DFT results

1. SrIrCoO6 in P312, (11-20) surface, 7.6 Å film: DFT (LDA) (remark: doubtful) computed bandgap 0.00 eV